{"formula": "hydroxylated monoclinic HfO2(-111), with 2.3 terminal OH and 2.3 bridging OH per nm²", "case": "band of the umbrella of CH3 bonded to Al (one mode per cell) at the reacting site after the step O-H* + AlMe3 → O-AlMe2* + CH4, 1.3 nm² cell", "xc": "r2SCAN+rVV10", "remark": "such values missed their lab check in r2SCAN+rVV10; the product may have lower forms", "harmonic wavenumber [cm-1]": 1211, "harmonic wavenumber with D in place of H [cm-1]": 955}
{"formula": "(0001)-oriented β-Si3N4 with 6.0 NH2 and 6.0 NH surface species per nm²", "case": "band of the bend of NH bonded to two Si (the highest in wavenumber of 4 such; one mode per cell) at the reacting site after the step N-H* + SiCl4 → N-SiCl3* + HCl, 1.5 nm² cell", "xc": "r2SCAN+rVV10", "remark": "such values missed their lab check in r2SCAN+rVV10; the product may have lower forms", "harmonic wavenumber [cm-1]": 1289}
{"formula": "bare (111)-oriented Ir", "case": "band of the skeletal bend at CH bonded to two C and Pt (mixed with the skeletal bend at C bonded to three C; the higher in wavenumber of 2 such; one mode per cell) at the reacting site after the step Pt(MeCp)Me3 → Pt(MeCp)Me2* + Me*, 1.0 nm² cell", "xc": "r2SCAN+rVV10", "remark": "such values missed their lab check in r2SCAN+rVV10; other bonds also changed, which the equation doesn't show; the product may have lower forms", "harmonic wavenumber [cm-1]": 584}
{"formula": "hydroxylated (101) face of α-cristobalite SiO2 with 4.9 OH nm⁻² present as single silanols", "case": "gain peak (mostly the antisymmetric C-H stretch of CH3 bonded to N) in the infrared difference spectrum (after less before, reacting groups only, field normal to the surface, 20 cm-1 line width) of the step O-H* + Mo(NMe2)4 → O-Mo(NMe2)3* + HNMe2, 1.6 nm² cell", "xc": "r2SCAN+rVV10", "remark": "such values missed their lab check in r2SCAN+rVV10; the product may have lower forms", "harmonic wavenumber [cm-1]": 3102}
{"formula": "Si(100)-(2×1), with one NH2 and one H on each dimer, and every NH2 on the same side of the row", "case": "band of the wag of NH2 bonded to Si (4 modes per cell) at the reacting site before the step N-H* + HfCl4 → N-HfCl3* + HCl, 1.2 nm² cell", "xc": "rev-vdW-DF2", "harmonic wavenumber (intensity-weighted mean) [cm-1]": 523}
{"formula": "diamond(111), with one H on each top C atom", "case": "band of the rock of CH3 bonded to N (the highest in wavenumber of 4 such; 3 modes per cell) at the reacting site after the step C-H* + Hf(NMe2)4 → C-Hf(NMe2)3* + HNMe2, 0.9 nm² cell", "xc": "rev-vdW-DF2", "remark": "the product may have lower forms", "harmonic wavenumber (intensity-weighted mean) [cm-1]": 1233}
{"formula": "hydroxylated α-Al2O3(0001) slab bearing 15.3 bridging OH per square nanometer of surface", "case": "band of the antisymmetric C-H stretch of CH2 bonded to two C (mixed with the symmetric C-H stretch of CH3 bonded to C; one mode per cell) at the reacting site after the step O-H* + Ru(EtCp)2 → O-Ru(EtCp)* + EtCpH, 1.4 nm² cell", "xc": "r2SCAN+rVV10", "remark": "such values missed their lab check in r2SCAN+rVV10; the product may have lower forms", "harmonic wavenumber [cm-1]": 3004, "anharmonic wavenumber (Morse estimate) [cm-1]": 2871}
{"formula": "molybdenite (MoS2)", "sg": "P63/mmc, #194", "case": "pair made of O incorporated on the S sublattice and Se incorporated on the S sublattice (O_S–Se_S), 2H polytype, at the measured lattice, charge 0, C1 symmetry, local vibrational mode: the 2nd highest of 4", "xc": "DFT-HSE06", "remark": "may lie within the host's longitudinal optical band", "harmonic wavenumber [cm-1]": 505}
{"formula": "diamond-cubic Ge", "sg": "Fd-3m", "case": "C on Ge's site next to Si on Ge's site, at the measured lattice, charge 0, C3v symmetry, local vibrational mode: the highest of 4, mainly a stretch of Si-C", "xc": "DFT-r2SCAN", "harmonic wavenumber [cm-1]": 575, "harmonic wavenumber (64-site cell, one k-point) [cm-1]": 587, "harmonic wavenumber (¹³C in place of ¹²C at the defect's C) [cm-1]": 557, "harmonic wavenumber (³⁰Si in place of ²⁸Si at the defect's Si) [cm-1]": 573}
{"formula": "bare (110)-oriented Mo", "case": "band of the C-C stretch of CH bonded to two C and Ru (the lower in wavenumber of 2 such; one mode per cell) at the reacting site after the step RuCp2 → Ru(C5H5)* + C5H5*, 1.1 nm² cell", "xc": "DFT-PBEsol", "remark": "such values missed their lab check in r2SCAN+rVV10; the product may have lower forms", "harmonic wavenumber [cm-1]": 1116}
{"formula": "CaF2", "sg": "Fm-3m, #225", "case": "pair made of O incorporated on the F sublattice and a F vacancy (O_F–V_F), charge -1, C2v symmetry, local vibrational mode: the 2nd highest of 3", "xc": "RPBE at r2SCAN's lattice", "harmonic wavenumber [cm-1]": 467}
{"formula": "bare (111)-oriented Al", "case": "gain peak (mostly the antisymmetric C-H stretch of CH3 bonded to Si) in the infrared difference spectrum (after less before, reacting groups only, field normal to the surface, 20 cm-1 line width) of the step SiMe3(NMe2) → SiMe3* + NMe2*, 1.1 nm² cell", "xc": "r2SCAN+rVV10", "remark": "such values missed their lab check in r2SCAN+rVV10; the product may have lower forms", "harmonic wavenumber [cm-1]": 3073}
{"formula": "rhombohedral LaAlO3", "sg": "R-3c, #167", "case": "pair made of N incorporated on the O sublattice and Sr incorporated on the La sublattice (N_O–Sr_La), charge +2, C1 symmetry, local vibrational mode: the 2nd highest of 3 found about its light atoms, mainly a stretch of O-N", "xc": "RPBE at r2SCAN's lattice", "remark": "its lab check passed, but had no case like this", "harmonic wavenumber [cm-1]": 872}
{"formula": "ZrO2(001) (monoclinic, hydroxylated, 7.5 bridging OH/nm²)", "case": "band of the antisymmetric Zr-O stretch of OH bonded to two Zr (2 modes per cell) at the reacting site after the step O-H* + HfCl4 → O-HfCl3* + HCl, 1.1 nm² cell", "xc": "r2SCAN+rVV10", "remark": "such values missed their lab check in r2SCAN+rVV10; the product may have lower forms; less sure, as it couples to atoms that were held", "harmonic wavenumber (intensity-weighted mean) [cm-1]": 531, "harmonic wavenumber with D in place of H [cm-1]": 521}
{"formula": "bare (111)-oriented Rh", "case": "band of the up-and-down vibration of H bonded to three Rh (one mode per cell) at the reacting site before the step Et* + H* → C2H6 (earlier: C2H6 dissociates at a bond to H), 1.0 nm² cell", "xc": "r2SCAN+rVV10", "remark": "such values missed their lab check in r2SCAN+rVV10", "harmonic wavenumber [cm-1]": 1139, "harmonic wavenumber with D in place of H [cm-1]": 807}
{"formula": "bixbyite Y2O3(111) hydroxylated to 3.1 bridging OH groups per nm²", "case": "band of the O-H stretch of OH bonded to three Y (one mode per cell) at the reacting site before the step O-H* + SiMe3(NMe2) → O-SiMe3* + HNMe2, 1.9 nm² cell", "xc": "DFT-PBEsol", "remark": "such values missed their lab check in r2SCAN+rVV10", "harmonic wavenumber [cm-1]": 3719}